{"formula": "As2O5", "sg": "P41212", "xc": "r²SCAN", "remark": "signs depend on the cell's orientation", "ionic Pockels tensor component r41^ion [pm/V]": 0.42}
{"formula": "BaZnGeSe4", "sg": "Ama2", "xc": "r²SCAN and r²SCAN+rVV10", "remark": "signs depend on the cell's orientation", "ionic Pockels tensor component r42^ion [pm/V]": 0.89, "ionic Pockels tensor component r51^ion [pm/V]": -0.93, "ionic Pockels tensor component r23^ion [pm/V]": 0.03, "ionic Pockels tensor component r13^ion [pm/V]": -0.06, "ionic Pockels tensor component r33^ion [pm/V]": 0.18}